Computed values

hydroxylated monoclinic HfO$_2$ (-111) facet with 2.3 terminal OH and 2.3 μ-OH groups per nm², Hf atom (in HfI3; bonded to 3 I, and to 3 O of the surface) of reacted HfI4 (split into HfI3 (on Hf and O) and I (on Hf)), areal coverage of 0.76 per square nanometer; HSE06 ΔSCF on r2SCAN+rVV10 geometries (remark: its lab check passed, but had no case like this; its calibration, in a metal, may not carry over; other products may be lower; less sure for a transition metal in a compound); Hf 4f7/2 core-level binding energy (CLBE, from the surface's pre-adsorption vacuum level, aligned to one measured peak) 21.93 eV
α-cristobalite SiO2(101) with 4.9 single silanols per nm², Hf atom (in C9H17HfN2O3; bonded to 2 N and 5 C, and to O of the surface) of the adsorbed product of the step O-Hf(C5H5)(NMe2)2* + O3 → O-Hf(C5H5)(NMe2)(NMeCH2-OOOH)* (earlier: HfCp(NMe2)3 binds at O-H and loses NMe2 as HNMe2), coverage 0.61 per nm²; PBEsol ΔSCF on r2SCAN+rVV10 geometries (remark: its lab check passed, but had no case like this; its calibration, in a metal, may not carry over; the product may have lower forms; less sure for a transition metal in a compound); Hf 4f7/2 core-level binding energy (CLBE, from the surface's pre-adsorption vacuum level, aligned to one measured peak) 21.32 eV